DFT results

We ran DFT (PBEsol) on the tetragonal SnInPd2Sr(100) surface (P4/nmm) (thickness t = 4.7 Å) and found that its E_surf is 0.9 J/m2. When tetragonal Mo3Nb2 (P4/mmm) is calculated with PET-OMAD-S (machine-learned potential) (remark: without LO-TO splitting), the top zone-centre optical mode is 247 cm⁻¹. We ran DFT (r2SCAN) on the tetragonal Ni2Mn(001) surface (I41/amd) (thickness t = 21.5 Å) (remark: doubtful: it includes the strain energy of another functional's geometry) and found that its E_surf is 2.1 J/m2. We ran optPBE-vdW on the tetragonal InAgAuPd(100) surface (I-4m2) (thickness t = 6.2 Å) (remark: doubtful: it includes the strain energy of another functional's geometry) and found that its E_surf is 0.9 J/m2. When tetragonal Bi2CuY (P4/nmm) is calculated with DFT (PBEsol), the average volume per atom is 24 Å³ per atom. We ran hybrid DFT (HSE06) on the B_Ge defect in orthorhombic ZnGeO3 (Pnma) (B doping level: 12.5%) and found that its computed width of the largest electronic gap close to EF is 2.978 eV, its computed electronic gap between occupied and empty levels is 2.978 eV, its net spin magnetization integrated over the cell is 1 Bohr magnetons and its maximum local spin moment is 0.446 Bohr magnetons. When the v_Sr^{0} defect in orthorhombic BiSrAs (Cmcm) (supercell size: 30 atoms, reference: pure elements) is calculated with DFT (PBEsol), the formation energy is 3.3 eV. We ran PET-MAD-S 1.6+D3(BJ) (machine-learned potential) on monoclinic InLuI6 (C2) and found that its lowest optical phonon frequency at Γ (imaginary shown as negative) is 41.95 cm⁻¹. When the (010) surface of La2RuFeSi4 (Amm2) (8.4 Å film) is calculated with DFT (r2SCAN), the density of states N(E) averaged over approximately EF ± 0.2 eV is 0.461 states/eV per atom, the spin polarization around the Fermi energy is 1.50 % and the maximum local spin moment is 2.478 Bohr magnetons. When the orthorhombic Au2CoLa5(010) surface (Pbam) (thickness t = 18.6 Å) is calculated with MVS, the density of states N(E) averaged over approximately EF ± 0.2 eV is 1.008 states/eV per atom. We ran DFT (r2SCAN) on the monoclinic TaVC2(100) surface (C2/m) (thickness t = 6.5 Å) and found that its ⟨dNN⟩ is 2.070 Å, its slab thickness between the outermost nuclei is 4.476 Å and its minimum interatomic distance is 1.962 Å. When the monoclinic W2Ti2C3(001) surface (C2/m) (thickness t = 5.1 Å) is calculated with PBEsol+DMFT, the maximum long-time d-shell magnetic moment in the paramagnetic phase is 0.087 Bohr magnetons, the instantaneous d-shell moment (maximum over sites) is 1.540 Bohr magnetons and the quasiparticle mass enhancement 1/Z is 1.051. We ran hybrid DFT (HSE06) on orthorhombic Cu2Pd7Ni (Amm2) (remark: doubtful) and found that its average volume per atom is 14 Å³ per atom. When the (001) surface of rock-salt KBr (Fm-3m) (16.4 Å film) is calculated with DFT-LDA, the computed energy gap is 4.0 eV. Measurements on bulk KBr (rock-salt, Fm-3m) find a band gap of 7.5 eV (approximate). When the rhombohedral AlCdSbSe(11-20) surface (R3m) (thickness t = 6.5 Å) is calculated with hybrid DFT (HSE06), the computed minimum direct band gap is 1.627 eV. When rhombohedral Zn3Pd2 (R-3m) is calculated with DFT (r2SCAN), the length of lattice vector a is 4.198 Å and the unit-cell parameter c is 13.80 Å. We ran B3LYP on the As_P defect (site 2 of 2) in triclinic Cu2MgP2O8 (P1) (site fraction 1/8) (remark: doubtful) and found that its computed width of the largest electronic gap close to EF is 3.538 eV. When the (100) surface of Y4N3 (I4/mmm) (7.3 Å film) is calculated with hybrid DFT (HSE06), the computed energy gap is 0.0 eV. We ran DFT (r2SCAN) on the cubic HgPd(001) surface (P213) (thickness t = 7.8 Å) and found that its computed energy gap is 0.0 eV. When the O_i^{0} defect in hexagonal Sn3Ti5O (P63/mcm) (36-atom supercell) is calculated with hybrid DFT (HSE06), the density of states N(E) averaged over approximately EF ± 0.4 eV is 0.442 states/eV per atom. When hexagonal GaNiHf (P-62m) is calculated with DFT (r2SCAN), the average volume per atom is 15 Å³ per atom. We ran DFT (PBEsol) on the tetragonal V3B2(101) surface (P4/mbm) (thickness t = 9.2 Å) and found that its E_surf is 4.2 J/m2. When the Ag_Au defect (next to 2 Au, 3 In and 4 Sb) in orthorhombic In3Au4Sb (Pmm2) (site fraction 1/16) is calculated with PET-MAD-S 1.6 (machine-learned potential) (remark: doubtful: it relaxed to a cell whose proportions differ from the given one's by over 8%), the substitution energy is 0.3 eV. When the P_Te defect (site 3 of 6) in rhombohedral Zn3Cd4SeTe6 (R3m) (site fraction 1/18) is calculated with PET-OMat-S (machine-learned potential), the substitution energy is 1.0 eV. When the tetragonal ZnNiTi4(110) surface (P4/mmm) (thickness t = 8.4 Å) is calculated with r²SCAN+rVV10, the density of states N(E) averaged over approximately EF ± 0.2 eV is 0.825 states/eV per atom and the maximum local spin moment is 1.132 Bohr magnetons. We ran BEEF-vdW on the tetragonal Ag8Ge(100) surface (I4/mmm) (thickness t = 17.2 Å) (remark: doubtful: it includes the strain energy of another functional's geometry) and found that its E_surf is 0.8 J/m2. When the C_i^{0} defect in tetragonal CoRu3Sc4 (I4/mmm) (supercell size: 32 atoms, reference: pure elements) is calculated with MACE-MPA-0 (machine-learned potential), the formation energy is -0.1 eV. We ran hybrid DFT (HSE06) on the tetragonal AgRaSF(100) surface (P4/nmm) (thickness t = 8.6 Å) and found that its computed energy gap is 2.4 eV. We ran DFT (PBEsol) on the P_O defect (2-fold site) in orthorhombic V2O5 (Pmmn) (P doping level: 5%) and found that its computed electronic gap between occupied and empty levels is 0.000 eV. When orthorhombic Fe3Mn13 (Amm2) is calculated with DFT (r2SCAN) (remark: doubtful: two programs disagree under PBEsol), the density of states N(E) averaged over approximately EF ± 0.4 eV is 0.698 states/eV per atom. When the Cl_Se defect in tetragonal Ti3Se2 (I4/mmm) (site fraction 1/10) is calculated with PET-OMat-S (machine-learned potential) (remark: doubtful: it includes the strain energy of another functional's geometry), the substitution energy is 0.1 eV. We ran DFT-LDA on MgSc3S (Pm-3m) and found that its bulk modulus is 78 GPa.